At the transition-state theory on optB88-vdW//r²SCAN+rVV10 (no better than guessing on published processes) level, the initial uptake of RuO4 after the inhibitor butylamine (100 Pa; a full layer wherever it stays) on pristine TiN(100) against an amorphous SiO2 surface carrying 4.1 OH groups per nm² (precursor pressure of 10 Pa) (remark: r2SCAN+rVV10 missed its lab check on sticking probabilities; first steps on ideal surfaces, not a film's selectivity; one patch of a glass that a learned potential made; the limits are for a further step that takes 1 s or no time; the slab has a lower form; this approach missed its lab check on selectivity; uptake on TiN(100) is rough) shows a lower bound on log₁₀(r_TiN(100)/r_SiO2) at 150 °C of 10.1, a lower bound on log₁₀(r_TiN(100)/r_SiO2) at 250 °C of 9.0, a lower bound on log₁₀(r_TiN(100)/r_SiO2) at 350 °C of 8.2, a log10 of the TiN(100)/SiO2 uptake rate ratio, upper limit, at 150 °C of 22.2, a log10 of the TiN(100)/SiO2 uptake rate ratio, upper limit, at 250 °C of 21.1 and a log10 of the TiN(100)/SiO2 uptake rate ratio, upper limit, at 350 °C of 20.3.